Computed values

Calculations on ordered Al2Sn0.5Si0.5O5 (space group Amm2, no. 38) with SevenNet-0+D3(BJ) (machine-learned potential) yield a ΔEf of -2.73 eV/atom.
In the lab, NiS (P63/mmc) shows a formation enthalpy of -92.8 kJ/mol (NiAs type, 298 K). With GGA-PBEsol, we obtain for α-nickel sulphide (space group P63/mmc, no. 194) a ΔEf of -0.38 eV/atom.
Calculations on ordered In0.2Ga0.8Bi (space group R3m, no. 160) with PET-OMat-S (machine-learned potential) yield a ΔEf of 0.05 eV/atom.
Calculations on Sn5Ge7 (space group P3, no. 143) with GGA-PBE yield a ΔEf of 0.07 eV/atom.
Calculations on L21-TiNi2Al with PW91 yield a ΔEf of -0.63 eV/atom.
Calculations on Be3La2P4 (space group P-6m2, no. 187) with PET-OMAD-S (machine-learned potential) yield a ΔEf of -0.63 eV/atom.
With SevenNet-0 (machine-learned potential), we obtain for SrCaZr2O6 (space group I-42m) a ΔEf of -3.24 eV/atom.
Calculations on ordered Ge0.25Si0.75O2 (space group P312, no. 149) (P312 order with 50% unlike pairs) with GGA-PBE (remark: doubtful: it includes the strain energy of another functional's geometry) yield a ΔEf of -2.49 eV/atom.
Calculations on BaMgZrTiO6 (space group F-43m, no. 216) with GGA-PBEsol yield a ΔEf of -2.91 eV/atom.
Calculations on ordered ScGa0.5Al0.5O3 (space group Cm, no. 8) with SevenNet-0 (machine-learned potential) yield a ΔEf of -2.91 eV/atom.
Calculations on ZnAuCu (space group Imma, no. 74) with PET-MAD-S 1.6 (machine-learned potential) yield a ΔEf of 0.02 eV/atom.
Calculations on NaH6TeO6F (space group R3, no. 146) with GGA-PBE yield a ΔEf of -1.19 eV/atom.
Calculations on CrTiC2 (space group R-3m, no. 166) with SevenNet-0 (machine-learned potential) yield a ΔEf of -0.45 eV/atom.
Calculations on ordered CoGe0.5Si0.5 (space group Pmn21, no. 31) with MACE-MPA-0 (machine-learned potential) yield a ΔEf of -0.37 eV/atom.
With r²SCAN, we obtain for Ba3ZrHf2O9 (space group Cmmm, no. 65) (remark: doubtful: it includes the strain energy of another functional's geometry) a ΔEf of -3.62 eV/atom.
Calculations on ordered Li2Ge0.5Si0.5Te3 (space group Cm, no. 8) with GGA-PBE yield a ΔEf of -0.52 eV/atom.
Calculations on Sr3Ru2CrO9 (space group Cmcm, no. 63) with PBE+U yield a ΔEf of -2.38 eV/atom.
With GGA-PBE, we obtain for SnZrSiO6 (space group P2, no. 3) a ΔEf of -2.43 eV/atom.
In the lab, HgS (P3121) shows a formation enthalpy of -58.16 kJ/mol, or -0.3014 eV/atom (298 K, red form). Calculations on rock-salt HgS (space group Fm-3m) with WC (remark: doubtful: it includes the strain energy of another functional's geometry) yield a ΔEf of -0.10 eV/atom.
With GGA-PBE, we obtain for Tb2Co15Ga2C3 (space group R-3m, no. 166) a ΔEf of -0.09 eV/atom.
As measured, SiC (phase not stated) has a formation enthalpy of -65.3 kJ/mol (298 K, marked uncertain). Calculations on carborundum (space group R3m, no. 160) with r²SCAN (remark: doubtful: it includes the strain energy of another functional's geometry) yield a ΔEf of 0.53 eV/atom.
With GGA-PBE, we obtain for ordered Ba0.5Ca0.5ZrO3 (space group P4/mmm, no. 123) a ΔEf of -3.22 eV/atom.
With PET-OMAD-S (machine-learned potential), we obtain for Ge3C (space group P-4m2, no. 115) a ΔEf of 0.48 eV/atom.
Calculations on RuCoNi (space group I4mm, no. 107) with SevenNet-l3i5 (machine-learned potential) yield a ΔEf of 0.11 eV/atom.